Relaxed structures from a DFT study of these cases:
- bulk polar (Pca21) Hf0.5Zr0.5O2; ordered alloy, stress-free
- bulk fcc Pt; stress-free
- a shorted capacitor of polar (Pca21) Hf0.5Zr0.5O2 (111) between Pt(111) electrodes; 10 cation planes thick, ordered alloy, fcc Pt strained to fit the film, abrupt single-domain model

They can include metastable forms, forms that only their symmetry keeps from distorting, and reference structures, such as a clean host or a free molecule. Many lattices were held, and may come from another functional. Learned potentials proposed many of the starting structures, and made any amorphous part.

A periodic stack of film and electrode (20 Hf, 80 O, 35 Pt and 20 Zr atoms), relaxed in r2SCAN+rVV10 with its third lattice vector free:
155
Lattice="-3.4862 6.227 0 -7.2698 0 0 1.7365 -0.6964 41.9189" pbc="T T T"
Zr -5.69 2.616 0.011
Hf -2.187 2.674 0.165
O -3.93 1.442 0.536
O -9.554 4.754 0.927
O -7.509 2.477 0.995
O -4.615 6.059 1.696
O -5.116 3.146 1.98
O -7.345 5.656 2.111
O -2.383 2.642 2.304
O -5.989 0.599 2.785
Hf -4.044 1.454 2.775
Zr -7.788 1.537 2.885
Zr -9.187 4.698 2.999
Hf -5.675 4.785 3.081
O -7.443 3.548 3.527
O -2.251 0.633 3.814
O -3.741 4.539 3.892
O -4.599 1.951 4.664
O -8.597 5.271 4.979
O -7.338 1.554 5.084
O -5.862 4.763 5.218
O -2.203 2.727 5.699
Hf -7.523 3.577 5.738
Zr -4.013 3.65 5.841
Zr -1.914 0.601 5.927
Hf -5.671 0.683 6.032
O -3.676 5.663 6.463
O -3.724 0.438 6.85
O -5.733 2.773 6.776
O -8.087 4.068 7.626
O -1.325 1.17 7.915
O -3.55 3.673 8.029
O -5.861 0.656 8.163
O -5.688 4.847 8.658
Hf -3.743 5.701 8.682
Zr -7.498 5.772 8.792
Zr -5.399 2.722 8.884
Hf -1.885 2.802 8.985
O -3.675 1.558 9.416
O -9.222 4.895 9.728
O -7.209 2.554 9.802
O -0.817 -0.035 10.572
O -4.808 3.291 10.867
O -7.035 5.794 10.98
O -2.075 2.777 11.116
O -5.686 0.741 11.609
Hf -3.741 1.594 11.634
Zr -7.497 1.664 11.743
Zr -8.883 4.843 11.834
Hf -5.37 4.924 11.935
O -7.158 3.678 12.366
O -1.951 0.788 12.678
O -3.424 4.677 12.752
O -4.302 2.086 13.523
O -8.292 5.412 13.818
O -7.034 1.686 13.931
O -5.56 4.897 14.067
O -1.9 2.862 14.558
Hf -7.225 3.714 14.584
Zr -3.71 3.784 14.694
Zr -1.611 0.736 14.784
Hf -5.368 0.818 14.886
O -3.373 5.798 15.318
O -5.436 2.908 15.629
O -3.422 0.572 15.702
O -7.787 4.206 16.472
O -1.021 1.305 16.769
O -3.249 3.806 16.88
O -5.559 0.791 17.017
O -5.385 4.983 17.507
Hf -3.441 5.833 17.534
Zr -7.197 5.905 17.642
Zr -5.098 2.856 17.736
Hf -1.584 2.937 17.838
O -3.371 1.692 18.27
O -8.923 5.027 18.575
O -6.908 2.698 18.655
O -0.519 0.101 19.424
O -4.499 3.432 19.718
O -3.246 -0.302 19.824
O -1.775 2.91 19.972
O -5.384 0.884 20.427
Hf -3.444 1.726 20.485
Zr -7.196 1.795 20.597
Zr -8.584 4.984 20.678
Hf -5.069 5.061 20.783
O -6.854 3.812 21.217
O -1.66 0.919 21.535
O -3.121 4.828 21.61
O -4.026 2.232 22.373
O -7.964 5.585 22.623
O -6.726 1.798 22.769
O -5.249 5.03 22.924
O -1.604 2.992 23.383
Hf -6.93 3.849 23.409
Zr -3.426 3.904 23.531
Zr -1.302 0.862 23.634
Hf -5.051 0.94 23.76
O 0.458 -0.303 24.194
O -5.178 3.043 24.504
O -3.104 0.762 24.563
O -7.605 4.487 25.197
O -0.586 1.51 25.56
O -3.001 3.918 25.688
O -5.229 0.958 25.93
O -5.044 5.232 26.258
Hf 0.339 -0.248 26.367
Zr -3.428 -0.238 26.535
Zr -4.742 2.983 26.585
Hf -1.304 3.071 26.58
O -2.946 1.825 27.044
O -6.651 3.356 27.288
O -8.73 5.084 27.336
Pt -0.149 0.535 29.078
Pt -4.196 4.112 29.216
Pt -2.742 -0.341 29.329
Pt -4.813 1.436 29.309
Pt -2.209 2.263 29.303
Pt -6.792 3.211 29.359
Pt -8.892 5.029 29.396
Pt 0.902 -0.335 31.716
Pt -1.131 1.445 31.734
Pt -5.791 2.341 31.734
Pt -3.169 3.225 31.729
Pt -7.815 4.115 31.721
Pt -3.737 0.559 31.763
Pt -5.182 5.012 31.752
Pt -2.705 -0.33 34.138
Pt -0.11 0.573 34.113
Pt -4.761 1.458 34.106
Pt -6.781 3.235 34.089
Pt -4.132 4.11 34.115
Pt -8.808 5.008 34.104
Pt -2.126 2.33 34.188
Pt 0.946 -0.292 36.454
Pt -3.701 0.57 36.485
Pt -5.728 2.366 36.473
Pt -3.113 3.251 36.517
Pt -7.753 4.124 36.454
Pt -5.148 5.033 36.486
Pt -1.087 1.458 36.627
Pt -6.683 3.286 38.809
Pt -8.704 5.108 38.825
Pt -0.015 0.593 38.937
Pt -4.626 1.511 38.899
Pt -4.083 4.173 38.887
Pt -2.618 -0.277 38.976
Pt -2.036 2.414 38.985
O -6.671 3.252 40.825
O 0.148 0.351 41.017
O -2.109 2.899 41.117
O -4.407 -0.073 41.448
O -4.278 4.044 41.652
Hf -2.319 4.932 41.734
Zr -6.149 4.958 41.893
